Compound & Space group & Case & Method & Result \\
\hline
vanadium molybdenum bromide (VMoBr$_6$) & R$\bar{3}$ & - & r²SCAN & maximum site-projected spin moment 2.434 Bohr magnetons \\
intermetallic Co$_2$Pt$_2$NiAl & C2/m & spins 120° spiral & LDA & maximum site-projected spin moment 0.507 Bohr magnetons; ΔE with respect to the parallel-spin start 86.82 meV per Co atom \\
KFeO$_6$Br & P312 & at 5 GPa & SCAN+rVV10 & maximum site-projected spin moment 1.673 Bohr magnetons \\
Ag$_2$MnSiSe$_4$ & I$\bar{4}$ & - & PBEsol+U & maximum site-projected spin moment 4.508 Bohr magnetons \\